First-principles data

With optB88-vdW//rev-vdW-DF2, we obtain for CHOH* → CH* + OH* on Rh(111) (remark: the same calculation in rev-vdW-DF2 missed its lab check) an intrinsic activation energy of the surface step, from the adsorbed reactant of 0.55 eV. With ωB97M-V//ωB97X-D3(BJ), we obtain for the gas-phase dissociation Nb(NtBu)(OH) → Nb(OH) + NtBu (remark: not checked against measurements; a ground state's spin is unsure) a ΔE<sub>diss</sub>(0 K) of 5.22 eV. With HSE06, we obtain for YCu<sub>2</sub>Sn<sub>2</sub> intermetallic (space group P4/nmm, No. 129) (r²SCAN geometry) a ρλ along the a axis at constant λ of 14.5 ×10⁻¹⁶ Ω m², a product of bulk resistivity and electron mean free path for current along c, with constant mean free path of 22.3 ×10⁻¹⁶ Ω m² and a ρλ product (constant mean free path, from the direction-averaged conductivity) of 16.4 ×10⁻¹⁶ Ω m². With RPBE on r2SCAN+rVV10 geometries, we obtain for one Li atom on free-standing 1H-MoS<sub>2</sub> single layer with one column of S (upper and lower) substituted by O (remark: not checked against measurements; assumes that the spin changes freely) an out-of-plane migration barrier through the layer from the landing site of 5.41 eV.